{"formula": "InGaZnO₄ (amorphous, low density, 5.53 g/cm³)", "case": "O atom (bonded to 1 In, 1 Ga and 1 Zn at 1.83 to 2.23 Å), defect-free quenched configuration #3", "xc": "r²SCAN", "remark": "such values missed their lab check; a learned potential made the glass", "quadrupole coupling C_Q of ¹⁷O [MHz]": -3.38, "field-gradient asymmetry η": 0.61}
{"formula": "Si₂N₂O (disilicon dinitride oxide)", "sg": "Cmc2₁", "case": "O vacancy defect, in the q = +2 charge state", "xc": "r²SCAN", "remark": "such values missed their lab check", "initial-state N 1s binding-energy shift from the perfect crystal (mean over 2 atoms 2.7 Å from the defect's centre) [eV]": 2.18, "initial-state N 1s binding-energy shift from the perfect crystal (mean over 4 atoms 2.8 Å from the defect's centre) [eV]": 2.04, "initial-state O 1s binding-energy shift from the perfect crystal (mean over 2 atoms 3.3 Å from the defect's centre) [eV]": 1.29, "initial-state N 1s binding-energy shift from the perfect crystal (mean over 2 atoms 3.5 Å from the defect's centre) [eV]": 1.19}
{"formula": "the gas-phase reaction [Ga(vinyl)Cl2]2 → 2 Ga(vinyl)Cl2", "xc": "PBE0-D3(BJ)", "remark": "not checked against measurements", "dissociation enthalpy at 298 K [kJ/mol]": 92.3, "reaction entropy at 298 K and 1 bar [J/(mol K)]": 184}
{"formula": "clean (100)-oriented TiN surface", "case": "surface Ti atom (bonded to 5 N, and to N of the adsorbate; 0.1 Å below the adsorbate-free surface's top heavy atom) beside intact adsorbed HNMe2, at a coverage of 0.86/nm²", "xc": "r2SCAN+rVV10", "shortest bond length Ti-N [Å]": 2.09, "longest bond length Ti-N [Å]": 2.13, "bond length Ti-N (to the adsorbate) [Å]": 2.34}
{"formula": "aqueous cleavage of the Si-O bond of Si(OH)2(O⁻)-OSiH3 (a cluster model of SiO2 in an alkali) by acid hydrolysis with H3O⁺", "case": "3 additional explicit water molecules, 1 M etchant, associative mechanism", "xc": "ωB97M-V/SMD//B3LYP-D4", "remark": "this method missed its lab check", "Gibbs energy of the reactant complex relative to the separated reactants (25 °C) [kJ/mol]": -66.4, "Gibbs energy of the first transition state relative to the separated reactants (Si-O forms, 25 °C) [kJ/mol]": -21.4, "Gibbs energy of the first intermediate relative to the separated reactants (adduct, 25 °C) [kJ/mol]": -22.3, "Gibbs energy of the second intermediate relative to the separated reactants (adduct, 25 °C) [kJ/mol]": 8.9, "Gibbs energy of the product complex relative to the separated reactants (25 °C) [kJ/mol]": -48.9}
{"formula": "parallel-stacked 3-layer MoS₂ with an AbA BcB AbA sequence", "case": "stacking sequence read from the bottom up, capital letters denote anions", "xc": "optB86b-vdW", "remark": "not checked against measurements", "mean electrostatic potential at layer 2's atoms minus layer 1's (from the bottom) [mV]": -48.6, "mean electrostatic potential at layer 3's atoms minus layer 2's (from the bottom) [mV]": 48.6}
{"formula": "amorphous In-Zn oxide (In:Zn = 2:1)", "case": "O atom (bonded to 2 In and 1 Zn at 1.90 to 2.15 Å), defect-free, quenched sample 2", "xc": "HSE06 on r2SCAN geometries", "remark": "such values missed their lab check; a learned potential made the glass", "quadrupole coupling C_Q of ¹⁷O [MHz]": 5.05}
{"formula": "copper at the Σ13 (431)[-111] symmetric tilt boundary of body-centered cubic Mo", "case": "solute on the Mo site 2.3 Å away from the interface plane, boundary area of 1.01 nm² per solute atom", "xc": "r²SCAN", "remark": "this method missed its lab check", "segregation energy from a substitutional site in bulk Mo (negative if bound) [eV]": -0.29}